First-principles data

HSE06-D3(BJ)//r2SCAN+rVV10 with a CCSD(T) cluster correction predicts that the etch step (*N)2(*NH)SiCl + HF(g) → (*N)2(*NH)SiF + HCl(g) (HF replacing Cl) on β-Si3N4(0001) with a mixed termination of 6.0 NH2 nm⁻² and 6.0 NH nm⁻² (1.50 nm² slab model) (remark: not checked against measurements) has a reactant adsorption energy (negative if bound) of -0.42 eV, an energy of the separated products relative to the separated reactants of -0.53 eV, a reaction energy before product desorption (relative to isolated reactants) of -0.89 eV and a desorption energy E_des of the volatile product of 0.36 eV. HSE06 on r2SCAN geometries predicts that a Zn atom (bonded to 4 O; 3.37 Å from the defect) at interstitial H (charge -1; as H on metal; nearest metals Ga at 1.6 Å, Zn at 1.9 Å, Zn at 2.6 Å, Ga at 2.7 Å and Ga at 3.1 Å) in non-crystalline In–Ga–Zn oxide with [In]:[Ga]:[Zn] = 1:3:6 (remark: such values missed their lab check; a learned potential made the glass; usually not the lowest form at this charge) has a ⁶⁷Zn quadrupolar coupling constant C_Q of 36.1 MHz. CCSD(T)//ωB97X-D3(BJ) predicts that the gas-phase DI process e⁻ + Sn(SiH3)2 → 2e⁻ + Sn(SiH3)⁺ + SiH3 (remark: not checked against measurements) has an E_th (thermochemical, 0 K) of 9.33 eV. RPBE//r2SCAN+rVV10 predicts that the removal of one surface atom as IrH(g) on H/Ir(111) with 5.2 H atoms nm⁻² adsorbed on the originally clean surface (A = 0.76 nm² per surface cell) (remark: not checked against measurements; an upper bound) has an energy of removal at the most favourable site found, using surface ligands where any are needed of 7.22 eV. r²SCAN gives Ar bound to the Al vacancy in copper dialuminide (space group I4/mcm, #140) (Ar with 11 Al and 4 Cu neighbors) a d_min(Ar-Al) of 2.80 Å, a d_min(Ar-Cu) of 2.86 Å and a distance from Ar to the nearest ideal Al lattice site (vacant) of 0.45 Å. B2GP-PLYP-D3(BJ)//ωB97X-D3(BJ) predicts that gaseous TaCl3(NMe2) (name: trichloro(dimethylamido)tantalum) (remark: not checked against measurements) has a vertical ionization energy of 6.69 eV, an IP_ad of 6.28 eV and a vertical electron affinity EA_v of 0.45 eV. r²SCAN gives a Mo atom occupying a Ga lattice site (Mo_Ga) in beta-gallium(III) oxide (ground-state configuration in each charge state) (remark: the supercell may bias an open shell's anisotropy; not checked against measurements) a P_min (q = +1, E_F at VBM), lowest principal value of the elastic dipole tensor P_ij (P > 0 for expansion) of 4.2 eV, an intermediate principal value of the elastic dipole tensor (positive = expansive) for charge state +1, Fermi level at the VBM of 5.3 eV and a most positive principal value of the elastic dipole tensor for charge state +1, Fermi level pinned at the VBM (positive for an expansive defect) of 8.0 eV. RPBE//r2SCAN+rVV10 gives the reaction O-H* + O-Hf(OH)3* → (O)2Hf(OH)2* + H2O (condensation; following O-H* + HfCl4 → O-HfCl3* + HCl and then O-HfCl3* + H2O → O-HfCl2(OH)* + HCl and then O-HfCl2(OH)* + H2O → O-HfCl(OH)2* + HCl and then O-HfCl(OH)2* + H2O → O-Hf(OH)3* + HCl; the grafted Hf is bonded to one O and two OH of the surface) on hydroxylated (0001) surface of α-Al2O3 with a bridging OH density of 15.3 nm⁻² (lateral cell area of 1.37 nm²) (remark: not checked against measurements) a ΔE‡ of 0.63 eV, an energy barrier of the reverse surface reaction, from adsorbed products of 0.33 eV and an overall kinetic barrier for reaction and desorption (largest cumulative climb between any state and a later one) of 1.11 eV.